DFT results

crystal	space group	system	functional	remark	result	measured
In2AlGaO6	R3	-	MACE-MPA-0 (machine-learned potential)	-	polycrystalline shear modulus in the Voigt-Reuss-Hill approximation 81.32 GPa; isotropic Young's modulus in the Voigt–Reuss–Hill (VRH) scheme 210.1 GPa; maximum zone-centre phonon frequency ω_max of the modelled cell 628.1 cm⁻¹; ΔE_mix vs. R3c InAlO3 and R3c InGaO3 2.117 meV atom⁻¹; Poisson's ratio (Voigt–Reuss–Hill average) 0.291; longitudinal wave velocity of the polycrystalline aggregate 6.582 km s⁻¹	-
Bi2SSe2	R-3m	-	PBE+D3	-	atomic volume 28.1 Å³ per atom	-
ordered AlP0.75As0.25	R3m	-	DFT-PBE	-	hole conductivity effective mass (directional harmonic mean) 0.339 mₑ; polycrystalline shear modulus in the Voigt-Reuss-Hill approximation 45.19 GPa; isotropic Young's modulus in the Voigt–Reuss–Hill (VRH) scheme 113.8 GPa; C11 147.4 GPa; C12 48.85 GPa	-
ordered CdS0.6Se0.4	R3m	-	HSE06+D3(BJ)	-	calculated max. energy gap near EF 1.728 eV; calculated energy separation between the highest filled and lowest empty states 1.728 eV	-
CoCu2	I4/mmm	(001) surface, 11.2 Å film	DFT-PBE	-	work function φ 4.55 eV	-
HfNbC2 (11-20) surface	P-6m2	9.6 Å thick layer	PET-MAD-S 1.6 (machine-learned potential)	-	γ_surf 3.56 J/m^2	-
ScIn3Al2N6	Cm	-	DFT-r2SCAN	-	me* 0.22 mₑ	-
tungsten mononitride (10-10) surface	P63/mmc	7.3 Å thick layer	DFT-PBE	doubtful: it includes the strain energy of another functional's geometry	γ_surf 1.98 J/m^2	-
corundum-type gallium sesquioxide	-	-	PBE0@PBE	-	calculated max. energy gap near EF 5.140 eV; calculated energy separation between the highest filled and lowest empty states 5.140 eV	band gap 5.1 eV (α, corundum)
B4SbP3	P-43m	-	DFT (LDA)	-	density ρ 4.221 g/cm3; ⟨dNN⟩ 2.001 angstrom; lattice parameter along the a axis 4.664 angstrom; average distance from Sb to its 4 nearest neighbors 2.150 angstrom; average distance from P to its 4 nearest neighbors 1.980 angstrom	-
ordered Cd0.5Zn0.5Sn0.5Ge0.5O3	R3	-	DFT-PBE	-	εs 20.4	-
CoTa2O6	P42/mnm	neutral Co-on-Ta antisite, 36-atom cell	DFT-r2SCAN	-	net spin magnetisation per cell 18 μB; highest spin moment of any atom 3.024 μB	-
ordered W0.5Mo0.5Si2 (010) surface	Cmmm	7.8 Å thick layer	RPBE	-	calculated bandgap energy 0.00 eV	-
anti-Ruddlesden-Popper Ca4Sb2O	I4/mmm	neutral O vacancy (V_O), 35 atoms per supercell, pure elements as reference	DFT-r2SCAN	-	defect formation energy 6.72 eV	-
ordered Mg0.25Zn0.75Se	P-43m	-	WC	-	hole conductivity effective mass (directional harmonic mean) 0.268 mₑ; ΔE_mix vs. F-43m ZnSe and F-43m MgSe 13.32 meV atom⁻¹	-
WMoS2Se2	P3m1	Ta substituting for W, 1 in 4	PET-OMat-S+D3(BJ) (machine-learned potential)	-	ΔE_sub -0.81 eV	-